DFT results

| crystal | symmetry | method | compression modulus [GPa] |
|---|---|---|---|
| In2AlAs2Sb | Imm2 | PET-OMAD-S+D3(BJ) (machine-learned potential) | 57 |
| Cd2TiSnO6 | R3 | MACE-MPA-0 (machine-learned potential) | 135 |
| MgHgCd₂Te₄ | I4̄ | DFT (PBEsol) | 40 |
| CdHg₃Te₄ | P4̄3m | DFT (PBEsol) | 42 |
| YLuSiGeO₇ | P1 | SevenNet-l3i5 (machine-learned potential) | 133 |
| Zn₂NCl | P3m1 | PET-OMAD-S+D3(BJ) (machine-learned potential) | 58 |
| CdHgSTe | P3m1 | Stillinger-Weber (force field) | 51 |
| MgNiF4 | Cmmm | DFT (PBE) | 98 |